We ran PET-OMat-S (machine-learned potential) on hexagonal magnesium selenide (space group P63mc) (+2.4% shear strain between [11-20] and [1-100]) and found that its energy relative to the unstrained cell is 0.750 meV/atom and its shear stress is 0.366 GPa.
We ran EAM (force field) on monoclinic FeCoNi (space group P2/m) (+1.6% uniaxial strain along [001], other dimensions held) and found that its energy relative to the unstrained cell is 2.517 meV/atom and its uniaxial stress, positive in tension is 4.348 GPa.
When tetragonal Pb2HfNbO6 (space group P4/mmm) (-0.5% uniaxial strain along [001]) is calculated with DFT-PBE (remark: doubtful: it includes the strain energy of another functional's geometry), the energy relative to the unstrained cell is 1.744 meV/atom.
When BaTiO3 (space group Amm2) (+2.4% biaxial strain in the (001) plane) is calculated with MACE-MPA-0 (machine-learned potential), the energy relative to the unstrained cell is 13.54 meV/atom and the mean in-plane stress, positive in tension is 6.337 GPa.
We ran r2SCAN+D3(BJ) on 2H-copper indium oxide (+3.6% biaxial strain in the (0001) plane, other dimensions held) and found that its energy relative to the unstrained cell is 27.95 meV/atom and its mean in-plane stress, positive in tension is 8.508 GPa.
When hexagonal cadmium sulfide (space group P63mc) (-1.5% uniaxial strain along [0001]) is calculated with DFT-PBEsol, the energy relative to the unstrained cell is 1.282 meV/atom and the uniaxial stress, positive in tension is -1.016 GPa.
When Ge5Si3 (space group R3m) (+3% biaxial strain in the (0001) plane) is calculated with DFT (LDA), the energy relative to the unstrained cell is 21.36 meV/atom and the mean in-plane stress, positive in tension is 5.142 GPa.
We ran PET-OMAD-S (machine-learned potential) on SnGe (space group I-4m2) (-0.5% biaxial strain in the (110) plane) and found that its energy relative to the unstrained cell is 0.391 meV/atom and its mean in-plane stress, positive in tension is -0.560 GPa.